DFT results

Crystal  System  Theory  Remark  Result
In-substituted wurtzite Al0.83Sc0.17N (16.7% cation-site substitution)  stress-free, one quasi-random Al32Sc8In8N48 cell  r2SCAN+rVV10  -  average effective coordination number of N 3.7; average length of bonds to N 1.947 Å
amorphous SiCN:H with a hydrogen content of 39 at.% (simulation cell Si36N22C28H54)  reaction Si-H + HF → Si-F + H2 of one molecule with one Si-H bond, at one 1.5 Å bond picked as typical, with the attacked Si bonded to 1 H, 1 N and 2 C, and the leaving H to 1 Si  r2SCAN+rVV10  the glass is a bond-switching model  zero-point contribution to the precursor-state energy (referenced to the gas-phase molecule and pristine glass) 0.07 eV; zero-point correction to ETS, with the free gas and the empty glass as reference -0.02 eV; change in zero-point energy on reaction, from the free gas and the empty glass to the reacted glass and the free by-product -0.15 eV